Calculated properties

Within optB88-vdW, PdPtIn2F12 in C2/m (remark: doubtful: it includes the strain energy of another functional's geometry) is found to have a mixing energy relative to PtInF6 and PdInF6 in the C2/m structure of -16.70 meV/atom.